DFT results

crystal, symmetry, case, method, ¹⁴N isotropic hyperfine coupling constant [MHz], axial part b of the ¹⁴N hyperfine interaction (A∥ = a_iso + 2b) [MHz], e²Qq/h (¹⁴N) [MHz], EFG asymmetry parameter η, spin density integrated over the atom's Voronoi cell [electrons], PAW-sphere p spin population of the atom [electrons]
wurtzite AlN, #186, "hydrogen interstitial adjacent to a zirconium atom occupying an aluminum lattice site, charge -1, spin 1/2, about Cs symmetry, nucleus: N with 3 Al at 1.84 to 1.85 Å and 1 Zr at 2.20 Å, 2.2 Å from the atom with the most spin", HSE06, -1.31, 1.47, -0.91, 0.60, 0.044, 0.009